Within PBE0, Hf4CaSr3O12 (Pm, monoclinic) is found to have a calculated band gap of 6.66 eV.

Within r2SCAN meta-GGA, an AlFe6Ge(001) slab (P4/mmm, tetragonal) is found to have a surface energy of 1.95 J/m².